Simulation summary

Formula, Case, Method, Remark, Formation energy (charge 0) [eV]
an O vacancy near the interface of amorphous Al2O3 on amorphous InGa3Zn2O8, "1.9 Å into the amorphous Al2O3 from interface 2, at a site bonded to 2 Al, Fermi level at the VBM of amorphous InGa3Zn2O8, against O2 molecules", HISS, one site in one model; not converged with the cell's size; not checked against measurements, 6.05